Calculated properties

compound  space group  case  theory  remark  result
CuAu-ordered GaAlAs2  P-4m2  Zn on Ga's site, an ordered alloy, with the pure elements as reservoirs  HSE06  not checked against measurements  formation energy with Fermi level in mid gap 0.38 eV; most stable charge with Fermi level in mid gap -1 e; formation energy with Fermi level at valence band top (charge 0) 1.09 eV; formation energy with Fermi level at valence band top (charge -1) 1.30 eV
wurtzite ZnO  P6₃mc, hexagonal  Cl interstitial, each chemical potential set to the energy per atom of the pure element  rev-vdW-DF2 with HSE06 band edges  a lower state may be missing; not checked against measurements  formation energy with Fermi level in mid gap 2.83 eV; most stable charge with Fermi level in mid gap 1 e
cubic Y2O3  Ia-3  interstitial Al, with the pure elements as reservoirs  r2SCAN with HSE06 band edges  a lower state may be missing; an unsure finite-size correction; not checked against measurements  formation energy with Fermi level in mid gap -0.64 eV; most stable charge with Fermi level in mid gap 3 e
GeSi3  P-4m2  Ta on Ge's site, an ordered alloy, with the pure elements as reservoirs  rev-vdW-DF2 with HSE06 band edges  not checked against measurements  formation energy with Fermi level in mid gap 3.44 eV; most stable charge with Fermi level in mid gap 1 e
3C-SiC  F4̄3m, cubic  Br-for-C substitution, each chemical potential set to the energy per atom of the pure element  r2SCAN with HSE06 band edges  not converged with the cell's size; an unsure finite-size correction; not checked against measurements  formation energy with Fermi level in mid gap 4.92 eV; most stable charge with Fermi level in mid gap 3 e
zinc-blende GaP  F4̄3m, cubic  Cl interstitial, each chemical potential set to the energy per atom of the pure element  r2SCAN with HSE06 band edges  a lower state may be missing; not checked against measurements  formation energy with Fermi level in mid gap 2.42 eV; most stable charge with Fermi level in mid gap 1 e
B-Ta2O5  C2/c  P on O's site, on the 8f site with 2 Ta neighbours at a mean 1.92 Å, with the pure elements as reservoirs  HSE06  a lower state may be missing; an unsure finite-size correction; not checked against measurements  formation energy with Fermi level in mid gap 0.66 eV; most stable charge with Fermi level in mid gap 7 e; formation energy with Fermi level at valence band top (charge +7) -16.00 eV
sapphire (Al₂O₃)  -  W interstitial, each chemical potential set to the energy per atom of the pure element  HSE06  a lower state may be missing; the guest may have taken a host atom's site; a hybrid suits this metal reservoir poorly; not checked against measurements  formation energy with Fermi level in mid gap 9.65 eV; most stable charge with Fermi level in mid gap 3 e; formation energy with Fermi level at valence band top (charge +5) -7.50 eV; formation energy with Fermi level at valence band top (charge +4) -5.60 eV; formation energy with Fermi level at valence band top (charge +3) -2.52 eV
zinc-blende GaSb  F4̄3m, cubic  In-for-Ga substitution, each chemical potential set to the energy per atom of the pure element  r2SCAN+rVV10 with HSE06 band edges  an unsure finite-size correction; not checked against measurements  formation energy with Fermi level in mid gap 0.15 eV; most stable charge with Fermi level in mid gap 0.00 e
α-GeTe  R3m  F on Te's site, with the pure elements as reservoirs  r2SCAN+rVV10 with HSE06 band edges  not checked against measurements  formation energy with Fermi level in mid gap -1.61 eV; most stable charge with Fermi level in mid gap 1 e
α-Ga2O3  R-3c  interstitial C, with the pure elements as reservoirs  r2SCAN with HSE06 band edges  a lower state may be missing; an unsure finite-size correction; not checked against measurements  formation energy with Fermi level in mid gap 1.74 eV; most stable charge with Fermi level in mid gap 4 e
hexagonal La2O3  P-3m1  Cr on La's site, with the pure elements as reservoirs  rev-vdW-DF2 with HSE06 band edges  not checked against measurements  formation energy with Fermi level in mid gap 4.74 eV; most stable charge with Fermi level in mid gap 1 e